Al2InSc2N5 (space group R-3m)
functional: vdW-DF-C09
calculated widest gap near the Fermi level: 1.373 eV
calculated gap between filled and empty levels: 1.373 eV

InGa3Al4P6As2 (space group Cm)
functional: DFT-PBE
hole mass (harmonic mean over directions): 0.245 m_e
energy of mixing from Ga2Al2P3As and In2Al2P3As in the Amm2 structure: 8.000 meV/atom